First-principles data

We ran r2SCAN on tetragonal Ta4NiP (I422) and found that its density of states at the Fermi energy is 0.50 per eV per atom. We ran r2SCAN on TaV14W (Cmmm) and found that its density of states at the Fermi energy is 1.26 per eV per atom. When tetragonal Ni2Rh2GeSi (P4mm) is calculated with r2SCAN, the density of states at the Fermi energy is 0.71 per eV per atom. When orthorhombic Ti3O (Cmmm) is calculated with r2SCAN, the density of states at the Fermi energy is 0.51 per eV per atom. We ran r2SCAN+rVV10 on tetragonal EuBi3O4Cl3 (I4mm) and found that its density of states at the Fermi energy is 0.40 per eV per atom. We ran r2SCAN on trigonal HfZr2Mn9 (P3m1) and found that its density of states at the Fermi energy is 0.71 per eV per atom. We ran r2SCAN+U on trigonal CaLa2Mn3O9 (P-3c1) and found that its density of states at the Fermi energy is 0.090 per eV per atom. When monoclinic Ni2MnGa (C2/m) is calculated with r2SCAN, the density of states at the Fermi energy is 0.33 per eV per atom.